Calculated properties

gas-phase ion-pair formation e⁻ + GaMe(NH2)2 → Ga(NH2)2⁺ + CH3⁻ + e⁻
functional: CCSD(T)//ωB97X-D3(BJ)
remark: not checked against measurements
0 K thermochemical limit for the reaction: 9.99 eV

the aqueous cleavage of the Si-Si bond of SiH2(OH)-Si(SiH3)3 (a cluster model of silicon) by OH⁻, 3 further explicit waters, etchant at 1 mol/L, associative path
functional: LC-ωPBE-D3(BJ)/SMD//B3LYP-D4
remark: this method missed its lab check; the change with temperature is unreliable
decadic logarithm of the Eyring–Polanyi rate per bond in s⁻¹ at 80 °C with etchant at 1 mol dm⁻³: 3.3